Computed values

We ran hybrid DFT (HSE06) on NiRh6V5 (space group Immm, orthorhombic) (-1% uniaxial deformation along [100]) and found that its computed band gap is 0.0 eV.

When Ag4Co2Ni5 (space group Cm, monoclinic) is calculated with MACE-MPA-0 (machine-learned potential), the formation energy is 0.3 eV/atom.

When MoTa3N2 (space group P3m1, trigonal) is calculated with PBEsol+DMFT, the largest lasting moment of a d shell in the paramagnet is 0.152 μB, the largest instantaneous moment of a d shell is 1.778 μB and the mass enhancement of the quasiparticles is 1.063.

We ran rVV10 on VZrHfS6 (space group Cm, monoclinic) (FM) and found that its volume is 21 Å³/atom.

When open-framework elemental silicon (Si24) is calculated with hybrid DFT (HSE06), the computed band gap is 1.1 eV. In the lab, it shows a band gap of 1.35 eV (Si24, quasi-direct).

We ran rVV10 on zirconium(IV) selenide (space group P63mc, hexagonal) and found that its bulk modulus is 35 GPa.

When Al2Zn2Ti2Hf (space group Cm, monoclinic) (ordering with Cm symmetry, 50% of pairs unlike) is calculated with r2SCAN+SOC (remark: doubtful: it includes the strain energy of another functional's geometry), the energy relative to the Cmmm order is 1.643 meV/atom.

We ran r2SCAN+rVV10 on cubic Laves phase Ni2Sc (+2% uniaxial deformation along [001]) and found that its density of states within about 0.2 eV of the Fermi level is 0.686 states/eV per atom, its energy relative to the unstrained cell is 2.301 meV/atom and its uniaxial stress, positive in tension is 2.810 GPa.

When AlIn3SbP2As (space group Ima2, orthorhombic) (under biaxial strain of +1% in the (001) plane) is calculated with DFT (PBEsol), the volume is 27 Å³/atom.

When double perovskite NbLaCa2O6 is calculated with MACE-MPA-0 (machine-learned potential) (remark: without LO-TO splitting), the highest zone-center phonon is 705 cm-1.

When L12 Pt3Ni is calculated with DFT (PBEsol), the density is 19.12 g/cm³, the mean distance to the nearest neighbour is 2.704 Å, the lattice constant a is 3.824 Å and the mean distance from the Pt site to its 12 nearest neighbours is 2.704 Å.

We ran hybrid DFT (HSE06) on Cu2AgFe (space group I-4m2, tetragonal) (remark: doubtful: it includes the strain energy of another functional's geometry) and found that its formation energy is 0.2 eV/atom.